- AgNiCo₈ in #156, platinum-for-cobalt substitution (PtCo) (site 5 of 8), doped with 12.5% platinum: PBEsol+SOC electronic density of states near the Fermi level (within about 0.4 eV) 0.963 states/eV per atom, total spin moment per cell 12.8 Bohr magnetons, maximum atom-resolved spin moment 1.803 Bohr magnetons, largest magnitude of the atomic orbital moment μ_L 0.094 Bohr magnetons
- MoNbSe₂Te₂ in #187, antimony-for-niobium substitution (SbNb), on 1 of 4 sublattice sites: DFT-PBEsol electronic density of states near the Fermi level (within about 0.4 eV) 0.441 states/eV per atom
- ordered Ta₀.₅Nb₀.₅WS₄ in #187: HSE06+D3(BJ) electronic density of states near the Fermi level (within about 0.4 eV) 0.300 states/eV per atom
- Au₂TbSi₂ in #139: DFT-r2SCAN electronic density of states near the Fermi level (within about 0.4 eV) 0.760 states/eV per atom, spin polarization near the Fermi level -66.94 %, maximum atom-resolved spin moment 5.846 Bohr magnetons; vs measured: ordered moment 8.7 μB (for Tb)
- TiNbMo6 in Amm2, neutral Ti-on-Mo antisite (site 1 of 4), 32-atom cell: DFT (LDA) electronic density of states near the Fermi level (within about 0.4 eV) 0.723 states/eV per atom
- La₈AsP₃Te₄ in #166, neutral native phosphorus interstitial (Pᵢ), supercell of 32 atoms: DFT-PBEsol electronic density of states near the Fermi level (within about 0.4 eV) 0.401 states/eV per atom
- TiAu2Al in Fm-3m: DFT-r2SCAN electronic density of states near the Fermi level (within about 0.4 eV) 0.563 states/eV per atom
- ordered Hf₄.₅Ti₀.₅N₂ in #2, dopants close together: DFT-HSE06 electronic density of states near the Fermi level (within about 0.4 eV) 0.399 states/eV per atom
- BiTi₃ in #140: BEEF-vdW electronic density of states near the Fermi level (within about 0.4 eV) 1.110 states/eV per atom
- Sn₂MoNb₅ in #115, vanadium-for-niobium substitution (site 1 of 2), doped with 20% vanadium: BEEF-vdW electronic density of states near the Fermi level (within about 0.4 eV) 1.105 states/eV per atom
- W2CoPt in I4/mmm, neutral Co-on-W antisite, 36-atom cell: DFT-PBEsol electronic density of states near the Fermi level (within about 0.4 eV) 0.787 states/eV per atom, spin polarization near the Fermi level -0.31 %, total spin moment per cell 2.268 Bohr magnetons, maximum atom-resolved spin moment 1.166 Bohr magnetons
- Hf3Zr3CN3 in Cm, Ta substituting for Hf (next to 3 N), 1 in 9: DFT-PBEsol electronic density of states near the Fermi level (within about 0.4 eV) 0.499 states/eV per atom